First-principles data

* isolated slab with 8 metal-atom layers built from bulk P21/c Hf0.5Zr0.5O2 in the (011) orientation, alternating Hf/Zr layers, coverage of 3 NH3 per 38 Å² surface cell on each side: r2SCAN+rVV10 (remark: not checked against measurements; sensitive to the arrangement of H) bond length averaged over cation layer 1 counting inward from the surface with the higher vacuum level E_vac 2.152 angstrom, bond length averaged over cation layer 2 counting inward from the surface with the higher vacuum level E_vac 2.142 angstrom, bond length averaged over cation layer 3 counting inward from the surface with the higher vacuum level E_vac 2.132 angstrom, bond length averaged over cation layer 4 counting inward from the surface with the higher vacuum level E_vac 2.133 angstrom, bond length averaged over cation layer 5 counting inward from the surface with the higher vacuum level E_vac 2.133 angstrom, bond length averaged over cation layer 6 counting inward from the surface with the higher vacuum level E_vac 2.131 angstrom